Computed values

Task: estimate the transition-state theory on HSE06-D3(BJ)//r2SCAN+rVV10 result for the reaction [C4H12NSi]* + Ru(cymene)(chd) → [C4H12NSi]Ru(cymene)* + chd (Ru(cymene)(chd) = (1,3-cyclohexadiene)(p-cymene)ruthenium) at a full inhibitor layer of bis(dimethylamino)dimethylsilane (bound by SiMe2(NMe2)2 + H* → SiC4H12N* + C2H7N; 2.1 per nm²) on OH-terminated amorphous SiO<sub>2</sub> (4.1 OH nm⁻²) (1.45 nm² supercell, gas pressure 10 Pa) (remark: not checked against measurements; no saddle was found; one patch of a glass that a learned potential made; the products lie above the transition state; the slab has a lower form; with estimated vibrations).
Answer: log10 γ (γ = reaction probability per collision) at 250 °C -26.6

Task: estimate the transition-state theory on r2SCAN+rVV10 result for the reaction [C4H9S]* + GaMe3 → Me* + [C4H9S]GaMe2 (GaMe3 = trimethylgallium) at a full inhibitor layer of butanethiol (bound by BuSH → C4H9S* + ½ H2; 5.6 per nm²) on bare TiN(100) surface (1.78 nm² supercell, gas pressure 10 Pa) (remark: not checked against measurements; from a constrained structure, not a true saddle; the products lie above the transition state; the reference layer relaxed to a lower form; the top may be a constrained point on the way into the layer; with estimated vibrations).
Answer: log10 γ (γ = reaction probability per collision) at 250 °C -21.2

Q: What does transition-state theory on r2SCAN+rVV10 give for the reaction MoCl5 → MoCl4* + Cl* on Mo(110), with half a layer of O in threefold hollows (2×1) (1.12 nm² cell, gas at 10 Pa) (remark: this method missed its lab check on sticking probabilities; a higher saddle may lie on the way; an upper limit; no saddle was found)?
A: The log10 γ (γ = reaction probability per collision) at 250 °C is 0.0.

Q: What does transition-state theory on ωB97M-V//r2SCAN+rVV10 give for the reaction O-H* + HfCl4 → O-HfCl3* + HCl at a full inhibitor layer of aniline (bound by aniline + OH* → C6H6N* + H2O; 4.2 per nm²), less one molecule per cell, on OH-terminated amorphous HfO<sub>2</sub> (6.7 OH nm⁻²) (1.19 nm² supercell, gas pressure 10 Pa) (remark: not checked against measurements; from a constrained structure, not a true saddle; one patch of a glass that a learned potential made; the top may be a constrained point on the way into the layer; with estimated vibrations)?
A: The log10 γ (γ = reaction probability per collision) at 250 °C is -0.1.